DFT results

ordered In$_{0.5}$Ga$_{0.5}$Se (No. 108) was studied in HSEsol, where its calculated bandgap energy equals 0.00 eV. Ba$_{2}$IrO$_{6}$Ta (No. 123) (biaxially strained by +3% in the (001) plane) was studied in GGA-PBEsol, where its calculated bandgap energy equals 0.00 eV. EuGe$_{2}$Ni$_{4}$ (No. 136) was studied in PBE+U, where its calculated band gap on the k-point mesh, which may exceed the true gap (0 if below 0.1 eV) equals 0.00 eV. O$_{2}$Si (No. 182) (biaxially strained by -0.75% in the (11-20) plane) was studied in PBE+D3, where its directionally averaged hole effective mass (harmonic mean) equals 1.716 mₑ.